DFT results

Within r²SCAN+rVV10, C4H14Br4N2Sn [P2_1/c, monoclinic] is found to have an elastic tensor component C44 of 7.1 GPa, an elastic tensor component C55 of 3.5 GPa, an elastic tensor component C66 of 3.4 GPa, an elastic tensor component C15 of 1.4 GPa, an elastic tensor component C25 of -0.3 GPa and an elastic tensor component C35 of -1.9 GPa. Within DFT (r2SCAN), Sr6CaSn(BO3)6 [R-3, rhombohedral] is found to have an elastic tensor component C11 of 122 GPa, an elastic tensor component C12 of 39.1 GPa, an elastic tensor component C13 of 59.8 GPa, an elastic tensor component C33 of 181 GPa, an elastic tensor component C44 of 47.0 GPa and an elastic tensor component C14 of -1.3 GPa. Bi2MgO5 [P2_1/c, monoclinic] was studied in DFT (r2SCAN), where its elastic tensor component C46 equals 14.1 GPa. Within DFT (r2SCAN), Sr2Zn3(PO4)2(TeO3)2 [P21/c] is found to have an elastic tensor component C44 of 26.6 GPa, an elastic tensor component C55 of 36.5 GPa, an elastic tensor component C66 of 47.8 GPa, an elastic tensor component C15 of -5.6 GPa, an elastic tensor component C25 of -6.3 GPa and an elastic tensor component C35 of -3.9 GPa. Y3AlN [Pm-3m, cubic] was studied in DFT (r2SCAN), where its elastic tensor component C11 equals 194 GPa, its elastic tensor component C12 equals 43.2 GPa and its elastic tensor component C44 equals 69.8 GPa. Within DFT (r2SCAN), Zr2FeRu [P4/mmm, tetragonal] is found to have an elastic tensor component C11 of 316 GPa, an elastic tensor component C12 of 85.6 GPa, an elastic tensor component C13 of 83.4 GPa, an elastic tensor component C33 of 309 GPa, an elastic tensor component C44 of 54.7 GPa and an elastic tensor component C66 of 60.2 GPa. Mg12In6Al [R-3, rhombohedral] was studied in DFT (r2SCAN), where its elastic tensor component C11 equals 67.5 GPa, its elastic tensor component C12 equals 30.5 GPa, its elastic tensor component C13 equals 24.3 GPa, its elastic tensor component C33 equals 69.9 GPa, its elastic tensor component C44 equals 4.2 GPa and its elastic tensor component C14 equals -0.7 GPa. Within DFT (r2SCAN), SnW2O8 [P2/c] is found to have an elastic tensor component C44 of 63.0 GPa, an elastic tensor component C55 of 60.6 GPa, an elastic tensor component C66 of 58.6 GPa, an elastic tensor component C15 of -16.1 GPa, an elastic tensor component C25 of -3.4 GPa and an elastic tensor component C35 of -11.0 GPa.